DFT results

When Sc2AlGaO6 (R3) is calculated with MACE-MPA-0+D3(BJ) (machine-learned potential), the arithmetic mean of the Voigt and Reuss shear moduli is 90.80 GPa, the VRH-averaged elastic modulus E is 233.7 GPa, the highest Gamma-point phonon wavenumber of the calculated cell is 676.8 cm-1, the ΔH_mix relative to ScAlO3 (R3c) and ScGaO3 (R3c) is 4.888 meV atom⁻¹, the νH is 0.287 and the longitudinal wave velocity of the polycrystalline aggregate is 8.157 km/s.
When a neutral In vacancy (site 1 of 2) in In2Al3Sb5 (Cm) (30-atom cell, from the pure elements) is calculated with r2SCAN+D4 (remark: doubtful: it includes the strain energy of another functional's geometry), the E_f is 2.93 eV.
When MgZn (No. 51) is calculated with RPBE, the mean atomic volume is 18.7 Å^3/atom.
When a (010)-oriented surface of MnP-type PdSi (3.5 Å film) is calculated with PBE, the surface energy is 1.24 J m⁻².
We ran r2SCAN on a (100)-oriented surface of Ga2AlSb3 (No. 119) (6.6 Å film) and found that its calculated direct band gap is 0.661 eV.
We ran r2SCAN+D3(BJ)-ATM on antimony replacing silicon in GeSi2C2Sn (No. 8) (1 in 10) and found that its substitution energy is 2.51 eV.
When the (100) surface of ε-Cu3Sn (Pmmn) (4.3 Å film) is calculated with PBEsol, the average distance from each atom to its closest neighbor is 2.583 angstrom, the extent of the slab's atomic coordinates along the surface normal is 2.653 angstrom and the shortest interatomic distance is 2.521 angstrom.
When Hg4Zn2SeS2Te3 (No. 6) is calculated with PET-OMAD-S (machine-learned potential), the highest Gamma-point phonon wavenumber of the calculated cell is 275.4 cm-1 and the ΔH_mix relative to Hg4Zn2Se3Te3 (Pm) and Hg4Zn2S3Te3 (Pm) is -1.557 meV atom⁻¹.
We ran r2SCAN on K2OsBr6 (Fm-3m) and found that its spin polarisation in the vicinity of the Fermi level is -99.22 % and its maximum atom-resolved spin moment is 1.520 Bohr magnetons.
When a (11-20)-oriented surface of Ga2PSb (No. 156) (6.1 Å film) is calculated with PBEsol, the ionization potential is 5.03 eV.
When defect chalcopyrite CdGa2Se4 is calculated with PBE, the mean electronic dielectric constant ε∞ is 7.450 and the long-wavelength refractive index n∞ averaged over polarisation directions is 2.729. In experiments on it, the electronic permittivity is 6.7 (in the basal plane).
We ran CHGNet 0.3.0 (machine-learned potential) on a (001)-oriented surface of CdO (No. 136) (7.2 Å film) and found that its surface energy is 0.66 J m⁻². Experiment gives CdO (Fm-3m) a mean surface energy of 0.5 J/m² (rough surface enthalpy from heat of dissolution of powder, heat of solution calorimetry).